Calculated properties

Al₃BiO₆ [Cmc2₁, orthorhombic] / r²SCAN+rVV10 / cell volume per atom: 11.7 A^3/atom
CuAsF₅ [P1̄, triclinic] / r²SCAN+rVV10 / cell volume per atom: 14.4 A^3/atom
ZrCr₂NiO₆ [P1̄, triclinic] / r²SCAN+U / cell volume per atom: 10.2 A^3/atom
ordered In₀.₇₅Ga₀.₂₅Sb [I4̄2m, tetragonal] / r²SCAN+rVV10 / cell volume per atom: 33.0 A^3/atom
BeCa₂O₃ [Cmcm, orthorhombic] / r²SCAN / cell volume per atom: 11.9 A^3/atom
Ba3FeTiN4 [C2/m] / r²SCAN / cell volume per atom: 19.9 A^3/atom
Bi2O2(SO3) [P-1] / r²SCAN+rVV10 / cell volume per atom: 13.7 A^3/atom
Au₃RuP₃ [Pm, monoclinic] / r²SCAN+rVV10 / cell volume per atom: 16.4 A^3/atom
Sc2TaN3 [P63/mmc] / r²SCAN / cell volume per atom: 10.9 A^3/atom
TaFeSi [Ama2] / r²SCAN / cell volume per atom: 13.0 A^3/atom
OsAlCa₂O₆ [P2₁/c, monoclinic] / r²SCAN / cell volume per atom: 10.8 A^3/atom
BaC₂ [I4/mcm, tetragonal] / r²SCAN / cell volume per atom: 19.9 A^3/atom